Calculated properties

AlCr2ScO6 (R3), [0001] axis strained uniaxially by +0.8% by HSE -> calculated band gap 4.43 eV